According to r2SCAN+rVV10, P42/mnm TaO2(100) on P63/mmc MoS2(0001) (remark: this method failed a lab check: work of separation) has a separation work of 0.299 J/m^2.
According to r2SCAN+rVV10, a BiOI(001)/BaO(100) stack has a separation work of 0.310 J/m^2, a minimum interfacial distance of 3.92 Å and an interface dipole Δ of 0.584 eV.
According to r2SCAN meta-GGA, tetragonal NiTaO₄ (I4₁md, No. 109) has a bulk modulus B of 203 GPa.
At the r2SCAN+rVV10 level, an In(101)/Ac(100) stack, coincidence cell 2 shows a separation work of 1.68 J/m^2, a minimum interfacial distance of 3.36 Å and a work function difference (In minus Ac) of 1.39 eV.
At the r2SCAN+rVV10 level, an YScO₃(100)/CeO₂(110) stack shows a separation work of 1.55 J/m^2, a minimum interfacial distance of 2.17 Å and an interface dipole Δ of 0.458 eV.
At the r2SCAN+rVV10 level, P-3m1 PtSe2(0001) on F-43m GaN(111)A (remark: this method failed a lab check: work of separation) shows a separation work of 0.754 J/m^2.
At the r2SCAN+rVV10 level, a HoRh(110)/cubic ZnS(110) stack (remark: this method failed a lab check: work of separation) shows a separation work of 1.66 J/m^2.
According to r2SCAN+rVV10, Au(001) on Nb2O5(111) (B-type pentoxide structure) has a metal–substrate distance of 2.06 Å.
According to a dielectric-dependent hybrid + spin-orbit coupling, the interface of LaₓBi₁₋ₓScO₃ (x = 0.5) with PbZrₓTi₁₋ₓO₃ (x = 0.75), strained to CaZrO₃ (001) (remark: this method failed a lab check: barrier for electrons) has a barrier height for electrons going from La₀.₅Bi₀.₅ScO₃ to PbZr₀.₇₅Ti₀.₂₅O₃ of -0.893 eV.
According to r2SCAN meta-GGA, tetragonal UZnAs₂ (P4/nmm, No. 129) (remark: the magnetic order is undecided) has a net magnetic moment μ of 0.77 Bohr magnetons per atom.
At the r2SCAN+rVV10 level, an Al(111)/Hf₅Te₄(110) stack shows a separation work of 1.18 J/m^2, a minimum interfacial distance of 2.84 Å and a work function difference (Al minus Hf₅Te₄) of 0.573 eV.
According to r2SCAN meta-GGA, the Be/In₂AsP(001) interface has a γ_int of 1.44 J/m^2.
According to r2SCAN+rVV10, an Al(100)/LaSe(100) stack has a separation work of 1.30 J/m^2, a minimum interfacial distance of 3.17 Å and a work function difference (Al minus LaSe) of 2.04 eV.
According to DD-RSH-CAM, as a correction to r2SCAN+rVV10, the (001) surface of NaCa2IO6 (P21/c) has an IP (DD-RSH-CAM) of 6.88 eV and an electron affinity (EA) from the DD-RSH-CAM hybrid functional of -0.27 eV.
In experiments on HfAl3 (I4/mmm), the density is 6.31 g/cm³ (X-ray). According to r2SCAN meta-GGA, L12 HfAl₃ has a theoretical density of 6.43 g cm⁻³, a cohesive energy of 4.69 eV per atom and a N(E_F) of 0.41 per eV per atom.
According to r2SCAN+rVV10, tetragonal Ta₃In (P4/mmm, No. 123) has a net magnetic moment μ of 0.00 Bohr magnetons per atom.
At the r2SCAN+rVV10 level, CoAl(110) on a N-terminated Ta₂N(1̄21̄1) substrate shows an ideal work of separation (W_sep) of 3.63 J/m^2, a W_ad (capped at 2γ_metal) of 3.63 J/m^2, a Young's contact angle of 69.0 deg and a metal–substrate distance of 1.41 Å.
According to r2SCAN+rVV10 with HSE06 band edges, ML HfS₂ supported on Pd(100) (remark: this method failed a lab check: a barrier's change between two contacts, against spectra) has an electron barrier height of 0.582 eV and a hole barrier height of 1.47 eV.
At the r2SCAN+rVV10 level, a Zr(101̄0)/GeS₂(001) stack, coincidence cell 2 (remark: this method failed a lab check: work of separation) shows a separation work of 3.81 J/m^2.
At the r2SCAN meta-GGA level, Ni3FeSe4 (P-3m1) shows a theoretical density of 6.90 g cm⁻³, a formation energy with respect to competing phases of 43 meV atom⁻¹, a cohesive energy of 3.91 eV per atom and a N(E_F) of 0.26 per eV per atom.
At the r2SCAN+rVV10 with HSE06 band edges level, Fm-3m Al(100) on P42/mnm GeO2(100), fit 2 (remark: this method failed a lab check: a barrier's change between two metals on one substrate) shows an electron barrier height of -0.121 eV and a hole barrier height of 3.87 eV.
At the r2SCAN+rVV10 with HSE06 band edges level, P21/c Pb2O3(100) on R-3m SrCN2(01-12) shows a barrier height for holes going from Pb₂O₃ to SrCN₂ of -0.751 eV and a barrier height for electrons going from SrCN₂ to Pb₂O₃ of -3.17 eV.
At the r2SCAN+rVV10 level, an InSb(110)/ZnF₂(100) stack shows a separation work of 0.539 J/m^2, a minimum interfacial distance of 2.27 Å and an interface dipole Δ of -0.898 eV.
According to r2SCAN meta-GGA, the (101̄2) face of hexagonal Hf₅Ge₃ (P6₃/mcm, No. 193) has an E_surf of 1.86 J/m^2.